DFT results

Formula, Case, Functional, Ca effective coordination number, Mean bond length at Ca sites [angstrom], Zr effective coordination number, Mean bond length at Zr sites [angstrom], Hf effective coordination number, Mean bond length at Hf sites [angstrom]
antipolar orthorhombic (Pbca) Hf0.25Zr0.75O2 with Ca on 6.25% of the cation sites and compensating vacancies on 3.12% of the O sites, "stress-free, one quasi-random Zr23Hf7Ca2O62 cell", r2SCAN+rVV10, 5.8, 2.314, 6.6, 2.141, 6.7, 2.128